formula	space group	method	result
Cs2CaMgBi2	P-4m2	PBEsol	lowest optical phonon at the zone centre (negative if imaginary) 44.18 cm⁻¹
Ti2ZnN	P63/mmc, No. 194	SG4	volume 12.8 Å³ per atom